Simulation summary

[DFT-PBEsol] WRu2In (space group No. 123): resistivity times mean free path, ρλ (mean over directions) = 7.217 10⁻¹⁶ Ω m², resistivity times mean free path, ρλ (in the basal plane) = 7.155 10⁻¹⁶ Ω m², resistivity times mean free path, ρλ (along c) = 7.342 10⁻¹⁶ Ω m², Poisson's ratio (Hill average) = 0.326, longitudinal speed of sound in a polycrystal = 4.960 km/s, transverse speed of sound in a polycrystal = 2.523 km/s
[DFT-PBEsol] PdNiSi2 (space group No. 123) (remark: doubtful: it relaxed to a cell whose proportions differ from the given one's by over 8%): resistivity times mean free path, ρλ (mean over directions) = 9.402 10⁻¹⁶ Ω m², resistivity times mean free path, ρλ (in the basal plane) = 9.453 10⁻¹⁶ Ω m², resistivity times mean free path, ρλ (along c) = 9.301 10⁻¹⁶ Ω m², Poisson's ratio (Hill average) = 0.456, longitudinal speed of sound in a polycrystal = 5.236 km/s, transverse speed of sound in a polycrystal = 1.493 km/s
[DFT-PBEsol] MoIr2Cu (space group No. 139): resistivity times mean free path, ρλ (mean over directions) = 9.423 10⁻¹⁶ Ω m², resistivity times mean free path, ρλ (in the basal plane) = 10.59 10⁻¹⁶ Ω m², resistivity times mean free path, ρλ (along c) = 7.718 10⁻¹⁶ Ω m², Poisson's ratio (Hill average) = 0.318, longitudinal speed of sound in a polycrystal = 5.421 km/s, transverse speed of sound in a polycrystal = 2.802 km/s
[DFT-PBEsol] BaIrZnIn (space group R3m): resistivity times mean free path, ρλ (mean over directions) = 18.62 10⁻¹⁶ Ω m², resistivity times mean free path, ρλ (in the basal plane) = 15.86 10⁻¹⁶ Ω m², resistivity times mean free path, ρλ (along c) = 28.56 10⁻¹⁶ Ω m², Poisson's ratio (Hill average) = 0.353, longitudinal speed of sound in a polycrystal = 3.162 km/s, transverse speed of sound in a polycrystal = 1.505 km/s
[DFT-PBEsol] MoIrGeSi (space group No. 99): resistivity times mean free path, ρλ (mean over directions) = 7.918 10⁻¹⁶ Ω m², resistivity times mean free path, ρλ (in the basal plane) = 7.596 10⁻¹⁶ Ω m², resistivity times mean free path, ρλ (along c) = 8.650 10⁻¹⁶ Ω m², Poisson's ratio (Hill average) = 0.398, longitudinal speed of sound in a polycrystal = 5.118 km/s, transverse speed of sound in a polycrystal = 2.108 km/s
[DFT-PBEsol] MgAgCu2 (space group I4/mmm): resistivity times mean free path, ρλ (mean over directions) = 7.923 10⁻¹⁶ Ω m², resistivity times mean free path, ρλ (in the basal plane) = 8.127 10⁻¹⁶ Ω m², resistivity times mean free path, ρλ (along c) = 7.544 10⁻¹⁶ Ω m², Poisson's ratio (Hill average) = 0.329, longitudinal speed of sound in a polycrystal = 4.632 km/s, transverse speed of sound in a polycrystal = 2.338 km/s
[DFT-PBEsol] HfTiNbAu (space group No. 99): resistivity times mean free path, ρλ (mean over directions) = 8.349 10⁻¹⁶ Ω m², resistivity times mean free path, ρλ (in the basal plane) = 7.335 10⁻¹⁶ Ω m², resistivity times mean free path, ρλ (along c) = 11.54 10⁻¹⁶ Ω m², Poisson's ratio (Hill average) = 0.354, longitudinal speed of sound in a polycrystal = 4.233 km/s, transverse speed of sound in a polycrystal = 2.011 km/s
[DFT-r2SCAN] V2W3 (space group No. 166) (remark: doubtful): resistivity times mean free path, ρλ (mean over directions) = 9.865 10⁻¹⁶ Ω m²
[DFT-PBEsol] Ti2MoAl (space group P4/mmm): resistivity times mean free path, ρλ (mean over directions) = 11.81 10⁻¹⁶ Ω m², resistivity times mean free path, ρλ (in the basal plane) = 10.47 10⁻¹⁶ Ω m², resistivity times mean free path, ρλ (along c) = 15.90 10⁻¹⁶ Ω m², Poisson's ratio (Hill average) = 0.314, longitudinal speed of sound in a polycrystal = 6.280 km/s, transverse speed of sound in a polycrystal = 3.270 km/s
[DFT-PBEsol] TiZn2Ge (space group No. 123): resistivity times mean free path, ρλ (mean over directions) = 13.51 10⁻¹⁶ Ω m², resistivity times mean free path, ρλ (in the basal plane) = 12.69 10⁻¹⁶ Ω m², resistivity times mean free path, ρλ (along c) = 15.51 10⁻¹⁶ Ω m², Poisson's ratio (Hill average) = 0.261, longitudinal speed of sound in a polycrystal = 5.375 km/s, transverse speed of sound in a polycrystal = 3.057 km/s
[DFT-PBEsol] AgPtNiZn (space group No. 119), same cell size and shape as MgPtNiZn: resistivity times mean free path, ρλ (mean over directions) = 9.118 10⁻¹⁶ Ω m², resistivity times mean free path, ρλ (in the basal plane) = 9.732 10⁻¹⁶ Ω m², resistivity times mean free path, ρλ (along c) = 8.096 10⁻¹⁶ Ω m²
[DFT-PBEsol] IrPt2Zn (space group P4/mmm): resistivity times mean free path, ρλ (mean over directions) = 7.278 10⁻¹⁶ Ω m², resistivity times mean free path, ρλ (in the basal plane) = 7.370 10⁻¹⁶ Ω m², resistivity times mean free path, ρλ (along c) = 7.100 10⁻¹⁶ Ω m², Poisson's ratio (Hill average) = 0.340, longitudinal speed of sound in a polycrystal = 4.566 km/s, transverse speed of sound in a polycrystal = 2.250 km/s